DFT results

MnRu3Ga4 (R-3m) / r2SCAN meta-GGA / formation energy -0.37 eV per atom
EuCo5P3 (Cmcm) / r2SCAN meta-GGA / formation energy -0.66 eV per atom
ordered In0.375Ga0.125Al0.5As (P-4) / r2SCAN meta-GGA / formation energy -0.51 eV per atom
K2Sc12Ge3PS11 (Ama2) / r2SCAN meta-GGA / formation energy -1.85 eV per atom
Y2Zn4HfO4S5 (P-4m2) / r2SCAN meta-GGA / formation energy -2.24 eV per atom
BaV2WO6 (Amm2) / r2SCAN meta-GGA / formation energy -2.69 eV per atom
Li2Pt3 (P4332) / r2SCAN meta-GGA / formation energy -0.51 eV per atom
Y2Mg3ONSe3Br (P21/m) / r2SCAN+rVV10 / formation energy -2.01 eV per atom
Cu3In3Pb2Sn (P3m1) / r2SCAN meta-GGA / formation energy 0.03 eV per atom
Sr11Pb4Ti10O35 (I4) / r2SCAN meta-GGA / formation energy -3.10 eV per atom
CuSi2O5 (Pbam) / r2SCAN+U+rVV10 / formation energy -2.46 eV per atom
ordered Sn0.5Ge0.5O2 (P21/c) / r2SCAN meta-GGA / formation energy -1.81 eV per atom
Ca2CrO4 (Pbam) / HSE06 hybrid DFT / formation energy -2.56 eV per atom
ordered Ga0.5Al0.5 (P4/nmm) / r2SCAN meta-GGA / formation energy 0.09 eV per atom
Sc2GeN2 (P4/nmm) / r2SCAN meta-GGA / formation energy -1.55 eV per atom
Ca16SmCu31O64 (P-1) / r2SCAN+U / formation energy -1.53 eV per atom
KAu2 (P6/mmm) / r2SCAN+rVV10 / formation energy -0.17 eV per atom
Sc2Zr2Tl2C3 (R-3m) / r2SCAN meta-GGA / formation energy -0.71 eV per atom
Lu2HfS5 (Cmcm) / r2SCAN meta-GGA / formation energy -2.06 eV per atom
KCu2PaSe4 (Cm) / r2SCAN meta-GGA / formation energy -1.13 eV per atom
ScHf2ZrC2N2 (R3m) / r2SCAN meta-GGA / formation energy -1.62 eV per atom
ScZr23N32 (Pm) / r2SCAN meta-GGA / formation energy -1.78 eV per atom
nickel(II) tellurite (P6322) / r2SCAN+U / formation energy -1.21 eV per atom
Zr5In2C3H2 (P3m1) / r2SCAN meta-GGA / formation energy -0.83 eV per atom